ordered Mg0.5Zn0.5O (Pmc2_1, No. 26), F_i, chemically ordered alloy | r2SCAN | shortest F–Zn separation, defect charge 0: 2.03 Å